{"formula": "gas-phase reaction Zr(NMe2)4(NHMe2) → Zr(NMe2)4 + HNMe2", "xc": "PBE0-D3(BJ)", "remark": "not checked against measurements", "bond dissociation enthalpy, ΔH_298 [kJ/mol]": 55.4, "molar reaction entropy Δ_rS_m at 298 K and 1 bar [J/(mol K)]": 189}
{"formula": "gas-phase reaction SiF4(NH3) → SiF4 + NH3", "xc": "r2SCAN-D4//PBE0-D3(BJ)", "remark": "not checked against measurements", "bond dissociation enthalpy, ΔH_298 [kJ/mol]": 37.8}
{"formula": "gas-phase reaction HfCp2(OtBu)2 → HfCp2(OtBu) + OtBu", "xc": "ωB97M-V//PBE0-D3(BJ)", "remark": "not checked against measurements", "bond dissociation enthalpy, ΔH_298 [kJ/mol]": 424.5, "reaction Gibbs free energy at 298 K and 1 bar [kJ/mol]": 363, "reaction Gibbs free energy at 500 K and 1 bar [kJ/mol]": 320, "reaction Gibbs free energy at 700 K and 1 bar [kJ/mol]": 276}
{"formula": "gas-phase reaction Si(iPr)Cl3 → SiCl3 + iPr", "xc": "PBE0-D3(BJ)", "bond dissociation enthalpy, ΔH_298 [kJ/mol]": 347.0, "molar reaction entropy Δ_rS_m at 298 K and 1 bar [J/(mol K)]": 196}
{"formula": "gas-phase reaction CrO2(OiPr)2 → CrO2(OiPr) + OiPr", "xc": "r2SCAN-D4//PBE0-D3(BJ)", "remark": "not checked against measurements", "bond dissociation enthalpy, ΔH_298 [kJ/mol]": 335.5}
{"formula": "gas-phase reaction Cr(CO)6 → Cr(CO)5 + CO", "xc": "r2SCAN-D4//PBE0-D3(BJ)", "remark": "this method missed its lab check", "bond dissociation enthalpy, ΔH_298 [kJ/mol]": 187.8}
{"formula": "gas-phase reaction GaMeCl2 → GaCl2 + Me", "xc": "ωB97M(2)//PBE0-D3(BJ)", "remark": "not checked against measurements", "bond dissociation enthalpy, ΔH_298 [kJ/mol]": 321.2}
{"formula": "gas-phase reaction Ca(OH)2 → Ca(OH) + OH", "xc": "PBE0-D3(BJ)", "remark": "not checked against measurements", "bond dissociation enthalpy, ΔH_298 [kJ/mol]": 435.3, "molar reaction entropy Δ_rS_m at 298 K and 1 bar [J/(mol K)]": 138}
{"formula": "the gas-phase reaction BF3(C2H4) → BF3 + C2H4", "xc": "ωB97M(2)//PBE0-D3(BJ)", "remark": "this method missed its lab check; a ligand is only loosely held", "bond dissociation enthalpy, ΔH_298 [kJ/mol]": 9.5}
{"formula": "the gas-phase reaction RuH2(CO)4 → RuH(CO)4 + H", "xc": "ωB97M(2)//PBE0-D3(BJ)", "remark": "not checked against measurements", "bond dissociation enthalpy, ΔH_298 [kJ/mol]": 312.3}
{"formula": "the gas-phase reaction ReF3 → ReF2 + F", "xc": "ωB97M-V//PBE0-D3(BJ)", "bond dissociation enthalpy, ΔH_298 [kJ/mol]": 447.4, "reaction Gibbs free energy at 298 K and 1 bar [kJ/mol]": 409, "reaction Gibbs free energy at 500 K and 1 bar [kJ/mol]": 382, "reaction Gibbs free energy at 700 K and 1 bar [kJ/mol]": 356}
{"formula": "gas-phase reaction InF3(SMe2) → InF3 + Me2S", "xc": "CCSD(T)//PBE0-D3(BJ)", "bond dissociation enthalpy, ΔH_298 [kJ/mol]": 124.3}